At the MS0 level, NbRhAl$_2$ (P4/mmm) shows a density of states within about 0.2 eV of the Fermi level of 0.356 states/eV per atom.
At the DFT (PBEsol) level, GeAs (I4mm) shows a density of states within about 0.2 eV of the Fermi level of 0.257 states/eV per atom, a mean Fermi velocity of 13.52 10⁵ m/s, a Drude plasma energy (mean over directions) of 8.078 eV, a Drude plasma energy (in the basal plane) of 9.611 eV, a Drude plasma energy (along c) of 3.322 eV and a resistivity times mean free path, ρλ (mean over directions) of 10.76 10⁻¹⁶ Ω m².